1. oxygen vacancy (V_O) close to the interface between amorphous Al2O3 and amorphous InGaZn4O7, 6.4 Å into the amorphous InGaZn4O7 from interface 1, at a site bonded to 1 Ga + 1 In + 2 Zn: hybrid DFT (HSE06) (remark: one site in one model; a metastable level; the glass itself may hold the carrier; not converged with the cell's size; a lower structure may be missing; this method missed its lab check; includes rebonding) vertical level above valence band of amorphous InGaZn4O7 (charge +1 to +2) 0.74 eV, relaxation energy after the vertical transition (charge +1 to +2) 1.68 eV, mass-weighted displacement ΔQ between the charge states (+2/+1) 14.5 amu^½ Å
2. Ga on Hf's site near the interface of amorphous HfO2 on amorphous InGaZn4O7, 0.7 Å into the amorphous HfO2 from interface 1, at a site bonded to 5 O: hybrid DFT (HSE06) (remark: one site in one model; a metastable level; this method missed its lab check; includes rebonding) vertical level above valence band of amorphous InGaZn4O7 (charge 0 to -1) 2.96 eV, relaxation energy after the vertical transition (charge 0 to -1) 1.89 eV, mass-weighted displacement ΔQ between the charge states (0/-1) 10.3 amu^½ Å